{"formula": "aqueous [Bi(NH2OH)(OH)(H2O)6]²⁺ ion", "case": "distorted dodecahedral, singlet, ligand bound by 1 amine N, protonated at O on N; ligand, in any protonation state: hydroxylamine", "xc": "ωB97M-V/SMD//B3LYP-D4 with no outer waters", "Wiberg bond order from Bi to the ligand's amine N": 0.40, "Wiberg bond order from Bi to hydroxide": 0.58, "lowest Wiberg bond order from Bi to water": 0.09, "highest Wiberg bond order from Bi to water": 0.25}